Computed values

At the r²SCAN+rVV10 level, a free-standing α-Ga2O3(01-12) thin film (corundum, R-3c, 10 cation layers) (indexed on a 5.0 × 5.0 × 13.4 Å cell, bare) (remark: not checked against measurements) shows an in-plane surface stress τ in the direction of the 4.99 Å cell vector (positive in tension) of -0.39 N/m, a surface stress f⊥ (perpendicular to the 4.99 Å cell edge, positive for tension) of 1.33 N/m and an absolute off-diagonal component of the surface stress tensor, with one axis along the 4.99 Å cell edge of 0.00 N/m.